First-principles data

orthorhombic Ba2GaLaTe5 (Cmc21) by r2SCAN+rVV10 shifted to the HSE06 gap → static index of refraction (electronic only) 2.74, clamped-ion dielectric permittivity ε(∞) 7.53, n(589 nm) 2.96, Δn(λ → ∞) 0.112, birefringence at 589 nm 0.173, direct absorption onset at α = 1 μm⁻¹ 1.18 eV
orthorhombic As2Co7O12 (Imma) by r2SCAN+U shifted to the HSE06 gap → static index of refraction (electronic only) 2.00, clamped-ion dielectric permittivity ε(∞) 4.01, n(589 nm) 2.05, Δn(λ → ∞) 0.036, birefringence at 589 nm 0.040, Abbe number (ν_d) 26
monoclinic Cl2CoCu3H6O6 (P21) by r2SCAN+U shifted to the HSE06 gap → static index of refraction (electronic only) 1.82, clamped-ion dielectric permittivity ε(∞) 3.32, n(589 nm) 1.87, Δn(λ → ∞) 0.081, birefringence at 589 nm 0.108, Abbe number (ν_d) 21
orthorhombic AgBaS2ScSe (Cmcm) by r2SCAN shifted to the HSE06 gap → static index of refraction (electronic only) 2.57, clamped-ion dielectric permittivity ε(∞) 6.61, n(589 nm) 2.85, Δn(λ → ∞) 0.123, birefringence at 589 nm 0.251, direct absorption onset at α = 1 μm⁻¹ 2.16 eV
monoclinic F4Li2OV (Cc) by r2SCAN+U shifted to the HSE06 gap → static index of refraction (electronic only) 1.63, clamped-ion dielectric permittivity ε(∞) 2.67, n(589 nm) 1.66, Δn(λ → ∞) 0.236, birefringence at 589 nm 0.258, Abbe number (ν_d) 40
triclinic C9H11CdClN6O (P-1) by r2SCAN+rVV10 shifted to the HSE06 gap → static index of refraction (electronic only) 1.72, clamped-ion dielectric permittivity ε(∞) 2.96, n(589 nm) 1.76, Δn(λ → ∞) 0.215, birefringence at 589 nm 0.249, Abbe number (ν_d) 26
monoclinic F8SrY2 (C2/m) by r2SCAN shifted to the HSE06 gap → static index of refraction (electronic only) 1.53, clamped-ion dielectric permittivity ε(∞) 2.33, n(589 nm) 1.54, Δn(λ → ∞) 0.025, birefringence at 589 nm 0.026, Abbe number (ν_d) 100
trigonal As2Br9Cs3 (P-3m1) by r2SCAN+rVV10 shifted to the HSE06 gap → static index of refraction (electronic only) 2.24, clamped-ion dielectric permittivity ε(∞) 5.02, n(589 nm) 2.48, Δn(λ → ∞) 0.011, birefringence at 589 nm 0.030, direct absorption onset at α = 1 μm⁻¹ 2.60 eV
rhombohedral Br8CdCs3Rb3 (R-3m) by r2SCAN+rVV10 shifted to the HSE06 gap → static index of refraction (electronic only) 1.63, clamped-ion dielectric permittivity ε(∞) 2.64, n(589 nm) 1.65, Δn(λ → ∞) 0.007, birefringence at 589 nm 0.007, Abbe number (ν_d) 33
tetragonal H6LiN3Na2 (P42/m) by r2SCAN shifted to the HSE06 gap → static index of refraction (electronic only) 1.61, clamped-ion dielectric permittivity ε(∞) 2.59, n(589 nm) 1.64, Δn(λ → ∞) 0.014, birefringence at 589 nm 0.018, Abbe number (ν_d) 34
cubic Au3Te4V (P-43m) by r2SCAN+rVV10 shifted to the HSE06 gap → static index of refraction (electronic only) 3.53, clamped-ion dielectric permittivity ε(∞) 12.4, n(589 nm) 3.38, direct absorption onset at α = 1 μm⁻¹ 1.48 eV, calculated absorption onset energy minus bandgap 0.57 eV, direct absorption onset at α = 10 μm⁻¹ 1.66 eV
triclinic KMnS3Ti (P-1) by r2SCAN shifted to the HSE06 gap → static index of refraction (electronic only) 2.56, clamped-ion dielectric permittivity ε(∞) 6.57, n(589 nm) 3.04, Δn(λ → ∞) 0.562, birefringence at 589 nm 1.668, direct absorption onset at α = 1 μm⁻¹ 1.81 eV